Within PBEsol, Fe substituting for W (site 2 of 2) in NbW2MoS8 (Pmm2) (1 in 4) (remark: doubtful: it includes the strain energy of another functional's geometry) is found to have a ΔE_sub of 2.91 eV. Within PBEsol+DMFT, HfRhZn2 (#35) is found to have a highest long-lived on-site d-electron moment in the paramagnetic (PM) phase of 0.039 μ_B, a largest instantaneous d-shell moment m_inst of 1.154 μ_B and a quasiparticle mass renormalisation of 1.027. Within PBEsol, Va_Ta^0 (site 1 of 4) in VTa4NbC6 (#156) (48-atom cell, from the pure elements) is found to have a defect formation enthalpy ΔHf of 5.17 eV. A film with its surfaces parallel to the (100) planes of TaW4Mo4 (about 10 Å thick (on the ordered crystal's own axes), with Cr for the outermost Mo) was studied in HSE06 (remark: doubtful: the result may owe much to the strain of another method's geometry), where its density of states within about 0.2 eV of the Fermi energy equals 0.516 states/eV per atom, its spin polarization ratio near the Fermi energy equals 3.00 % and its maximum local spin moment equals 3.514 μ_B. Zn_Ag in Co2AgAl (#187) (1 in 9) was studied in PBEsol, where its lattice parameter a equals 2.662 Å, its cell parameter along the c axis equals 8.172 Å, its average distance from the dopant site to its 12 nearest neighbors equals 2.655 Å and its relative variation of the volume per atom equals -1.088 %. Within PBEsol+DMFT, Sr3Cr2O8 (#166) is found to have a highest long-lived on-site d-electron moment in the paramagnetic (PM) phase of 0.936 μ_B and a largest instantaneous d-shell moment m_inst of 1.791 μ_B. Within r2SCAN, the (100) surface of GeSc2Te4 (I-4m2) (5.8 Å film) is found to have an IP of 5.08 eV. Within r2SCAN, Lu5Ga3O (#69) is found to have a density of states within about 0.4 eV of the Fermi energy of 0.370 states/eV per atom. Ge_Al^0 in Co6AlGe (#123) (32-atom cell) was studied in PBEsol, where its density of states within about 0.4 eV of the Fermi energy equals 1.224 states/eV per atom, its spin polarization ratio near the Fermi energy equals -63.92 %, its total spin moment per cell equals 30.82 μ_B and its maximum local spin moment equals 1.611 μ_B. The (110) surface of ZrPt5Zn4 (P4/mmm) (6.1 Å film) was studied in r2SCAN, where its surface formation energy equals 1.61 J m-2. Te_i^0 in ordered GeSe0.25Te0.75 (#8) (24-atom cell) was studied in HSE06, where its computed energy gap between occupied and unoccupied states equals 0.102 eV. Within r2SCAN, a (101) slab of ordered Zr0.8Ti0.2Zn (#123) (12.7 Å film) is found to have a WF of 3.85 eV. Within BEEF-vdW, a (010) slab of MoRuGe4 (#11) (3.5 Å film) is found to have a density of states within about 0.2 eV of the Fermi energy of 0.922 states/eV per atom. MgSc3Zn (#63) was studied in HSE06, where its computed electronic band gap equals 0.00 eV. P_N (site 1 of 3) in ScHf4N5 (#12) (1 in 15) was studied in HSE06, where its density of states within about 0.4 eV of the Fermi energy equals 0.232 states/eV per atom. Within PBEsol, Ge substituting for Fe in cubic perovskite SrFeO3 (Pm-3m) (12.5% Ge) is found to have a density of states within about 0.4 eV of the Fermi energy of 0.257 states/eV per atom, a spin polarization ratio near the Fermi energy of -34.90 %, a total spin moment per cell of 24.14 μ_B and a maximum local spin moment of 2.746 μ_B.